Computed values

A surface Ru atom (bonded to O and 9 Ru, and to C and Ru of the adsorbate; 1.1 Å below the adsorbate-free surface's top heavy atom; one of 2 alike) beside reacted RuCpEt(CO)2 (split into C7H5O2Ru (on Ru) and C2H5 (on Ru)) on Ru(0001)-(2×2) with 0.25 ML of O in hcp sites (θ = 0.99 nm⁻²) was studied in RPBE ΔSCF on r²SCAN+rVV10 geometries (remark: its lab check passed, but had no case like this; other products may be lower), where its ruthenium 3d5/2 electron binding energy below the Fermi level after calibration against a single experimental peak equals 280.18 eV and its Ru 3d5/2 binding energy shift relative to the substrate peak equals 0.18 eV.

A surface Ru atom (bonded to 6 Al and 4 Ru, and to Cl of the adsorbate; 0.1 Å above the adsorbate-free surface's top heavy atom; one of 2 alike) beside reacted SiCl2 (split into ClSi (on Al and Ru) and Cl (on Al and Ru)) on bare (110) face of RuAl (θ = 1.00 nm⁻²) was studied in PBEsol ΔSCF on r²SCAN+rVV10 geometries (remark: its lab check passed, but had no case like this; its calibration, in a metal, may not carry over; other products may be lower), where its ruthenium 3d5/2 electron binding energy below the Fermi level after calibration against a single experimental peak equals 278.68 eV.